Computed values

- Y5Ge2O12 [C2/m], ε_[100] = -3.6%, uniaxial: PBEsol theoretical E_g 0.0 eV
- tetragonal calcium titanium oxide [I4/mcm], ε_[100] = +1.6%, uniaxial: LDA m_h* (harmonic average over directions) 1.849 mₑ
- Li2HgSnS2Se2 [Fmm2]: BEEF-vdW m_h* (harmonic average over directions) 0.504 mₑ
- NbMo3Se6Te2 [P3m1], at 6 GPa: vdW-DF-cx density of states within about 0.4 eV of the Fermi energy 0.292 states/eV per atom